DFT results

GdHg5 [P-62m] by r²SCAN -> elastic shear modulus 10 GPa, Young's modulus 27 GPa
Y2ZnS4 [Pnma] by r²SCAN -> bulk modulus K 70 GPa
La3Pt2Cu [Pnma] by r²SCAN (remark: the magnetic order is undecided) -> magnetization M 0.04 μB per atom
PuNi2Si2 [I4/mmm] by r²SCAN -> average volume per atom 15.0 Å³/atom